Computed values

RPBE on r2SCAN geometries run on amorphous ZrB₂ with one Zr atom replaced by La, arithmetic mean over sites (remark: not checked against measurements; a learned potential made the glass) finished: substitution energy relative to bulk La and bulk Zr = 1.90 eV
RPBE on r2SCAN geometries run on V on W's site in amorphous Ni55W45, mean over sites (remark: not checked against measurements; a learned potential made the glass; only 1 site gave a value) finished: substitution energy relative to bulk V and bulk W = -0.29 eV